Calculated properties

[r2SCAN+rVV10//rev-vdW-DF2] reaction Cu(CF3C(O)CC(CF3)O)(vtms)* → Cu(vtms)* + CF3C(O)CC(CF3)O* on Al-terminated θ-CuAl2(001), vtms: vinyltrimethylsilane, SiC5H12 (remark: this method puts whole depositions too far uphill): reaction energy at infinite separation of the adsorbed species = -0.51 eV